Simulation summary

## gas-phase reaction SbMe2(SMe) → SbMe2 + SMe
CCSD(T)//PBE0-D3(BJ) results
remark: not checked against measurements
bond-breaking enthalpy at 298 K: 246.5 kJ mol⁻¹

## an isolated pair of neutral N and O atoms, lowest electronic state found, relative to the separate atoms
scalar-relativistic MP2 results
remark: not checked against measurements
interatomic potential at 0.25 Å: 865.8 eV
interatomic potential at 0.3 Å: 600.3 eV
interatomic potential at 0.35 Å: 428.9 eV
interatomic potential at 0.4 Å: 303.8 eV
interatomic potential at 0.45 Å: 212.9 eV
interatomic potential at 0.5 Å: 147.6 eV

## m-HfO2 (-111) slab in vacuum (P21/c, 6 cation layers), bare, doped with 1 Ca for Hf and 1 O vacancy per 44 Å² cell, dopants in the second cation layer
r2SCAN+rVV10 results
remark: not checked against measurements
solution energy (taking up rock-salt CaO and giving off monoclinic HfO2): 1.272 eV per Ca
doping-induced change in the vacuum level difference (dopant-side surface minus opposite surface): -0.41 eV

## amorphous In-Ga-Zn-O (In:Ga:Zn = 2:3:1), Ga atom (bonded to 5 O; 2.82 Å from the defect) at interstitial H (charge -1; as H on metal; nearest metals Zn at 1.6 Å, Ga at 1.9 Å, Zn at 2.3 Å, Ga at 2.8 Å and Ga at 3.0 Å)
HSE06 on r2SCAN geometries results
remark: such values missed their lab check; a learned potential made the glass; usually not the lowest form at this charge
⁷¹Ga quadrupolar coupling constant C_Q: 11.2 MHz

## the gas-phase dissociative electron attachment e⁻ + Si(NEt2) → Si⁻ + NEt2
PBE0-D3(BJ)//ωB97X-D3(BJ) results
remark: not checked against measurements
thermochemical onset at 0 K: 2.37 eV

## hydroxylated monoclinic ZrO2(-111), with 4.5 bridging OH per nm², reaction Ru(tmm)(CO)3 → RuC7H6O3* (in which its C bonds to the surface's O; Ru(tmm)(CO)3 = tricarbonyl(trimethylenemethane)ruthenium), 1.33 nm² cell
r2SCAN+rVV10 results
remark: this method missed its lab check on barriers
activation energy from the adsorbed state: 0.76 eV
transition-state level, with the zero of energy at the separated reactants: -0.03 eV

## amorphous Al2O3 with 7.2 OH per nm², F atom (bonded to Ti, and to Al of the surface) of intact adsorbed TiF4, coverage 0.90 per nm²
PBEsol ΔSCF on r2SCAN+rVV10 geometries results
remark: its lab check passed, but had no case like this; one small patch, and a learned potential made the glass; the surface is metastable, as it has a lower form; partly dissociated, with a bond stretched by over 18%; a bond of the surface opens
EB(F 1s) (adsorbate-free surface E_vac = 0, calibrated to one experimental line): 689.98 eV

## a bilayer of WSSe (S-W-Se from the bottom) on WSe2 midway between AbA BcB and AbA CaC stacking, sites lettered from the bottom, anions in capitals, strained to a common lattice
r2SCAN+rVV10 results
remark: not checked against measurements
energy relative to AbA BcB stacking: 17.66 meV per unit cell
distance from the top atomic plane of the lower layer to the bottom atomic plane of the upper layer: 3.299 Å
out-of-plane potential difference (top minus bottom, in vacuum): 647.7 mV

## CCH2CH2CCCHCHC* dissociation to CCHCH2CCCHCHC* + H* at the (0001) surface of ruthenium
rev-vdW-DF2 results
remark: this method missed its lab check
transition-state energy relative to the adsorbed reactant: 0.50 eV

## hydroxylated α-cristobalite SiO2(101) (single silanols, 4.9 OH/nm²), band of the Si-O stretch of OH bonded to Si (mixed with the bend of OH bonded to Si; motion of the slab's own bonds; 3 modes per cell) at the reacting site before the step O-H* + MoOCl4 → O-MoOCl3* + HCl, 1.6 nm² cell
r2SCAN+rVV10 results
bond length averaged over the stretching bonds: 1.630 Å
Cartesian force constant of the bonded pair projected onto the bond axis: 26.2 eV/Å²
contrib. of named motion to band: 50 %

## wurtzite gallium nitride, Ga vacancy defect neighboring Al substituting for Ga, charge 0, spin 3/2, about Cs symmetry, nucleus: Ga with 4 N at 1.93 to 1.95 Å, 1.93 Å from the atom with the most spin, mean of 2 alike
DD-PBE0 on HSE06 geometries results
⁶⁹Ga quadrupole coupling constant: -6.99 MHz
Voronoi spin population of the atom: -0.002 electrons

## an extra Ru atom in amorphous MgSiO3, charge -1, Fermi level at mid-gap, mean over cells' lowest sites
DD-PBE0 on r2SCAN geometries results
remark: not checked against measurements; a learned potential made the glass
solution energy with a gas-phase Ru atom as reference: 0.38 eV

## the reaction Zn(C2H5)F* → ZnF* + C2H5* on W(110)
harmonic transition-state theory on r2SCAN+rVV10//rev-vdW-DF2 results
remark: the same calculation in rev-vdW-DF2 missed its lab check on barriers; an adsorbate has partly split; no saddle, as the path falls straight to the products; further bonds break past the saddle
log10 kf(200 °C) in s⁻¹: 12.4
log10 kf(300 °C) in s⁻¹: 12.1
log10 kf(400 °C) in s⁻¹: 11.9

## the gas-phase reaction SiMe3(OMe) + H2O → SiMe3(OH) + MeOH
PBE0-D3(BJ) results
absolute wavenumber of the transition state's imaginary normal mode: 525 cm⁻¹
r‡(O···H), breaking: 1.339 Å
r‡(Si···O), breaking: 1.918 Å
d(O-H) of the forming bond in the transition state: 1.082 Å
d(Si-O) of the forming bond in the transition state: 1.942 Å

## gas-phase electron–BiOCl collision process yielding the BiO⁺ fragment ion, a neutral Cl atom and 2 free electrons
CCSD(T)//ωB97X-D3(BJ) results
remark: not checked against measurements
thermochemical onset at 0 K: 10.86 eV

## second transition state in the aqueous cleavage of the Si-O bond of Si(OSiH3)2(CH3)-OSiH3 (a cluster model of a low-k organosilicate) by acid hydrolysis with H3O⁺, 3 further explicit waters, etchant at 1 mol/L, associative path; at this point: Si-O breaks
B3LYP-D4/C-PCM results
interatomic distance r(Si-O) for the bond to the departing group: 2.190 Å
absolute value of the imaginary frequency: 69 cm⁻¹

## pair of neutral Na and Mg atoms in vacuum, lowest electronic state found
scalar-relativistic r2SCAN results
energy gap between the two lowest electronic configurations found at 0.1 Å: 0.60 eV
energy gap between the two lowest electronic configurations found at 0.125 Å: 0.71 eV
energy gap between the two lowest electronic configurations found at 0.25 Å: 0.74 eV
energy gap between the two lowest electronic configurations found at 0.6 Å: 0.14 eV
energy gap between the two lowest electronic configurations found at 0.8 Å: 0.75 eV
energy gap between the two lowest electronic configurations found at 0.9 Å: 0.46 eV

## amorphous In-Ga-Zn oxide (In:Ga:Zn = 1:4:1), O atom (bonded to 1 In and 2 Ga; 2.53 Å from the defect) at interstitial H (charge +1; as a hydroxyl; nearest metals Ga at 2.5 Å, Ga at 2.5 Å, Ga at 2.7 Å, Ga at 2.7 Å and Ga at 2.8 Å)
DFT-r2SCAN results
remark: such values missed their lab check; a learned potential made the glass
electric quadrupole coupling constant C_Q of the O-17 nucleus: 5.60 MHz
ηQ: 0.31

## h-BN-like AlN with 37.5% Sc substitution on the cation sublattice, layers constrained to be planar, stress-free, one quasi-random Al30Sc18N48 cell
r2SCAN+rVV10 results
unit-cell edge length a: 3.448 Å
lattice constant c: 4.292 Å

## SiF adlayer on the Si-terminated CoSi2 (111) facet, 1.12 nm² cell
rev-vdW-DF2 results
remark: not checked against measurements
integral formation energy per adsorbate at 0.9 nm⁻² coverage, vs. HF(g), SiH4(g) and H2(g): -1.73 eV
integral formation energy per adsorbate at 3.6 nm⁻² coverage, vs. HF(g), SiH4(g) and H2(g): -1.77 eV
integral formation energy per adsorbate at 5.4 nm⁻² coverage, vs. HF(g), SiH4(g) and H2(g): -1.74 eV
integral formation energy per adsorbate at 8.1 nm⁻² coverage, vs. HF(g), SiH4(g) and H2(g): -1.70 eV
integral formation energy per adsorbate at 9.0 nm⁻² coverage, vs. HF(g), SiH4(g) and H2(g): -1.61 eV
integral formation energy per adsorbate at 9.9 nm⁻² coverage, vs. HF(g), SiH4(g) and H2(g): -1.52 eV

## amorphous In-Ga-Zn oxide (In:Ga:Zn = 2:2:1), Zn atom (bonded to 5 O; 2.60 Å from the defect) at interstitial H (charge +1; as a hydroxyl; nearest metals Ga at 2.3 Å, Zn at 2.6 Å, Ga at 2.9 Å, In at 3.1 Å and Ga at 3.2 Å)
HSE06 on r2SCAN geometries results
remark: such values missed their lab check; a learned potential made the glass; includes a lasting rearrangement of the glass
⁶⁷Zn C_Q: 8.7 MHz

## solution-phase equilibrium [CeCl2(H2O)7]⁺ ⇄ [CeCl2(OH)(H2O)5] + H⁺ + H2O (solvent: water)
ωB97M-V/SMD//B3LYP-D4 with no outer waters and a literature proton hydration energy results
remark: this method missed its lab check; the method's mean absolute error on like measurements is 4.1 log units
−log₁₀ Ka (T = 25 °C): 8.1
standard molar Gibbs energy of reaction at 25 °C: 46.4 kJ mol⁻¹

## monoclinic (P21/c) HfO2 with Ca on 3.12% of the cation sites, compensating vacancies on 1.56% of the O sites and uncompensated vacancies on 1.56% of the O sites, stress-free, one quasi-random Hf31CaO62 cell
DFT (LDA) results
remark: not checked against measurements
energy above the polar orthorhombic phase (Pca2_1): -37.3 meV per formula unit

## Si0.5Ge0.5(100)-(2×1), with one H on each dimer atom, surface Si atom (bonded to 2 Si and Ge, and to O of the adsorbate; 1.3 Å below the adsorbate-free surface's top heavy atom) beside reacted RuO4 (split into O3Ru (on Ge and Si) and O (on Si)), coverage 0.82 per nm²
r2SCAN ΔSCF on r2SCAN+rVV10 geometries results
remark: its lab check passed, but had no case like this; one random arrangement of the alloy; other products may be lower
EB(Si 2p3/2) (adsorbate-free surface E_vac = 0, calibrated to one experimental line): 104.77 eV
Si 2p3/2 binding energy shift relative to the substrate peak: 0.82 eV
initial-state part of BE(Si 2p3/2) − BE(substrate Si 2p3/2): 0.46 eV
final-state contribution to the Si 2p3/2 core-level shift relative to the substrate peak: 0.36 eV

## ruthenium monosilicide (RuSi) in Pm-3m, No. 221, Co substituting for Ru
DFT-r2SCAN results
remark: it's magnetic in only some functionals
relaxation volume in a 216-site supercell: -2.9 Å3
separation between the defect atom and its nearest Si neighbour: 2.47 Å
net atomic charge of the Co defect atom from Bader analysis: -0.16 e
on-site magnetic moment of the Co point defect, component along the net moment of the supercell: 1.19 Bohr magnetons

## clean (111) surface of iridium, surface Ir atom (bonded to 9 Ir, and to C and Co of the adsorbate; level with the adsorbate-free surface's top heavy atom) beside intact adsorbed CoCp(CO)2, coverage 0.98 per nm²
PBEsol ΔSCF on r2SCAN+rVV10 geometries results
remark: its lab check passed, but had no case like this; partly dissociated, with a bond stretched by over 18%; at best metastable, as a reacted form is lower
Ir 4f7/2 core-level binding energy relative to EF (calibrated against one experimental peak): 60.62 eV
Ir 4f7/2 binding energy shift relative to the substrate peak: -0.19 eV

## amorphous oxide of In and Ga in the atomic ratio 2:1, Ga atom (with a share of the trapped electrons; neighbours O at 1.86, 1.89 and 1.90 Å; nearest metal In at 2.64 Å; 2.92 Å from the defect) at an O vacancy holding one H (charge -1; as H on metal; the missing O was bonded to 2 In and 1 Ga; nearest metals In at 1.8 Å, In at 2.2 Å, Ga at 2.9 Å, Ga at 3.2 Å and Ga at 3.2 Å)
DFT-r2SCAN results
remark: a learned potential made the glass; it may ionize in a larger cell; metals trap two of the electrons, and in HSE06 such forms are almost never as stable as charge +1
Δns in the atomic sphere relative to the same atom without the defect: 0.09

## a 3-atom Ni cluster on graphene, unreacted with the surface
rev-vdW-DF2 results
remark: the same calculation in r2SCAN+rVV10 missed its lab check
energy of the heaped or upright form less the flat-lying form: -0.42 eV

## PSG with a cation fraction P/(P + Si) of 1/9 (model Si32P4O74), reaction Si-O + HBr → Si-Br + H-O of one molecule with one Si-O bond, at one 1.61 Å bond picked as typical, with the attacked Si bonded to 4 O, and the leaving O to 2 Si at an angle of 162° to the bond, before the molecule comes
r2SCAN+rVV10 results
remark: the glass is a bond-switching model
partial charge of the attacked silicon from Bader analysis: 3.28 e
Bader charge on the leaving O atom: -1.64 e

## amorphous InGaZnO4 of low density (4.75 g/cm³), O atom (bonded to 2 Ga and 1 Zn; 2.95 Å from the defect) at interstitial H (charge -1; as H on metal; nearest metals In at 1.8 Å, Ga at 3.0 Å, Ga at 3.0 Å, In at 3.0 Å and Zn at 3.1 Å)
HSE06 on r2SCAN geometries results
remark: such values missed their lab check; a learned potential made the glass; usually not the lowest form at this charge
electric quadrupole coupling constant C_Q of the O-17 nucleus: 6.19 MHz

## I41/amd TiO2 (anatase) as a freestanding (112) slab 6 cation layers thick, with 1 × (3 O replaced by 2 N) on each face per 29 Å² cell
r2SCAN+rVV10 results
remark: not checked against measurements
distance between cation planes 1 and 2, counting inward from the surface (average of top and bottom faces): 1.699 Å
distance between cation planes 2 and 3, counting inward from the surface (average of top and bottom faces): 2.359 Å
distance between cation planes 3 and 4, counting inward from the surface (average of top and bottom faces): 2.307 Å

## bilayer of MoSSe (S-Mo-Se from the bottom) on MoSe2 in AbA AbA stacking, sites lettered from the bottom, anions in capitals, strained to a common lattice
optB86b-vdW results
remark: not checked against measurements; sensitive to the choice of valence shells
energy relative to AbA BcB stacking: 78.92 meV per unit cell
distance from the top atomic plane of the lower layer to the bottom atomic plane of the upper layer: 3.701 Å